Simulation summary

## FeSe, film, in (10-10) orientation,, about 10 Å thick, with Te for the outermost Se
PBEsol results
mean distance to the nearest neighbour: 2.473 Å
height between the outermost atoms: 9.064 Å
distance from a replaced site to the nearest atom of the rest of the film: 2.621 Å

## ZrTiTe2Se2, 2D sheet
PBE results
mean distance to the nearest neighbour: 2.683 Å
height between the outermost atoms: 3.756 Å
lattice constant a: 3.720 Å
lattice constant b: 6.547 Å
mean distance from Se to its 3 nearest neighbours: 2.623 Å
mean distance from Te to its 3 nearest neighbours: 2.867 Å

## rhombohedral MgCdSe2(11-20) surface (R3m, No. 160), 8.6 Å film
r²SCAN results
mean distance to the nearest neighbour: 2.547 Å
distance between the film's outermost nuclei: 6.934 Å
shortest distance between two atoms: 2.507 Å

## NaCu4Sb2 (R-3m), (11-20) surface, 10.7 Å film
PBE results
mean distance to the nearest neighbour: 2.635 Å
distance between the film's outermost nuclei: 9.305 Å
shortest distance between two atoms: 2.474 Å